When LiMg26Se26I (space group F-43m) is calculated with PBEsol, the net spin moment is 0.00 Bohr magnetons per atom.
We ran r2SCAN+rVV10 on Ga3GeSe3 (space group R3m) and found that its net spin moment is 0.00 Bohr magnetons per atom.
We ran r2SCAN+rVV10 on HgWSe2 (space group P-6m2) and found that its net spin moment is 0.00 Bohr magnetons per atom.
When AgInTe2 (space group I-42d) is calculated with r2SCAN+rVV10, the net spin moment is 0.00 Bohr magnetons per atom.